CuTaMoO₆ (C2, #5), NM calculation by r2SCAN -> crystallographic density Dx 6.82 g/cm³, cohesive energy 5.97 eV per atom
ScNbB₂ (Amm2, #38) by PBEsol -> crystallographic density Dx 5.54 g/cm³, E_compound − E_competing phases 121 meV/atom, D(EF) 0.62 per eV per atom
SrLa4O6 (C2/m) by r2SCAN -> crystallographic density Dx 6.07 g/cm³, cohesive energy 6.29 eV per atom, D(EF) 0.406 per eV per atom
Li₂Si₂O₅ (Imm2, #44) by r2SCAN -> crystallographic density Dx 2.60 g/cm³, E_compound − E_competing phases 98 meV/atom, cohesive energy 5.70 eV per atom [expt.: Li2Si2O5 (phase not stated): density = 2.45 g/cm³ (single crystal)]
Mg4Al2Te7 (Cc) by r2SCAN -> crystallographic density Dx 3.98 g/cm³, E_compound − E_competing phases 18 meV/atom, cohesive energy 3.16 eV per atom
PrTaO4 (C2/c) by HSE06 -> crystallographic density Dx 7.91 g/cm³, E_compound − E_competing phases -58 meV/atom
CuWMoO₇ (P1̄, #2) by r2SCAN -> crystallographic density Dx 5.76 g/cm³, E_compound − E_competing phases 54 meV/atom, cohesive energy 5.60 eV per atom
Cs2CuP (Cmcm) by r2SCAN -> crystallographic density Dx 4.53 g/cm³, E_compound − E_competing phases -26 meV/atom, cohesive energy 2.56 eV per atom
Bi₂Ge₂O₇ (P2₁/c, #14) by r2SCAN -> crystallographic density Dx 6.94 g/cm³, cohesive energy 4.51 eV per atom
DyGaAl (P63/mmc) by r2SCAN -> crystallographic density Dx 7.04 g/cm³, E_compound − E_competing phases 25 meV/atom, D(EF) 0.35 per eV per atom
AgGaSi₂P₄ (I4̄, #82) by r2SCAN -> crystallographic density Dx 3.80 g/cm³, E_compound − E_competing phases -6 meV/atom, cohesive energy 3.83 eV per atom
Hf₄TiAl₃C₇ (P3m1, #156) by r2SCAN -> crystallographic density Dx 8.71 g/cm³, E_compound − E_competing phases 43 meV/atom, cohesive energy 7.04 eV per atom, D(EF) 0.07 per eV per atom